C38-type manganese aluminum germanide (under uniaxial strain of -0.5% in the [100] direction) was studied in PBEsol, where its electronic density of states near the Fermi level (within about 0.2 eV) equals 0.566 states/eV per atom, its spin polarization P close to the Fermi level equals -45.07 %, its largest local magnetic moment (spin contribution) equals 1.805 μ_B, its energy difference ΔE with respect to the unstrained lattice equals 0.100 meV/atom and its σ_uniaxial (tensile > 0) equals -0.550 GPa. In experiments on unstrained MnAlGe (Cu2Sb type, P4/nmm), the ordered moment is 1.7 μB (for Mn, M(I) site).
Cs2InBiBr6 (space group Fm-3m) (+1% biaxial strain in the (001) plane) was studied in HSE06, where its calculated band gap E_g equals 1.47 eV.
copper stannate (space group R-3, no. 148) was studied in LDA+U, where its net magnetization equals 0.20 μB per atom.
Hg7S2Se2Te3 (space group R3m, no. 160) was studied in r2SCAN, where its mean atomic volume equals 31.1 A^3/atom.
C14H24Si2 (space group C2/m, no. 12) (at 1.5 GPa) was studied in r²SCAN+rVV10 (remark: doubtful), where its electron effective mass equals 1.85 m_0.
Within r2SCAN, Rh2CoPb (space group I4/mmm, no. 139) (remark: doubtful: it relaxed to a cell whose proportions differ from the given one's by over 8%) is found to have a longitudinal wave speed c_L in a polycrystal of 4.293 km s⁻¹, a transverse sound velocity v_t of the polycrystalline aggregate of 1.871 km s⁻¹ and a Debye characteristic temperature from elastic data of 252.8 K.
Within MS-B86bl, BaLaFe2O5 (space group P4/mmm) (spins alternating (001) planes) is found to have an electronic density of states near the Fermi level (within about 0.2 eV) of 0.447 states/eV per atom, a spin polarization P close to the Fermi level of 10.64 % and a largest local magnetic moment (spin contribution) of 3.471 μ_B.
orthorhombic AgCNS (under uniaxial strain of -1% in the [001] direction) was studied in PBEsol, where its electron effective mass equals 0.64 m_0.